crystal	space group	case	method	remark	work function φ [eV]
AuTe2Cl	Cm	(010) surface, 6.0 Å film	PBEsol	-	5.16
Hf2MnRh	P4/mmm	(110) surface, 11.2 Å film	r2SCAN	doubtful	4.16
SrMg₂Zn₂In₂(112̄0) surface	R3̄m	film 6.9 angstroms in thickness	HSE06	doubtful	3.77
rock salt americium phosphide(110) surface	-	film 8.0 angstroms in thickness	PBEsol+SOC	-	3.23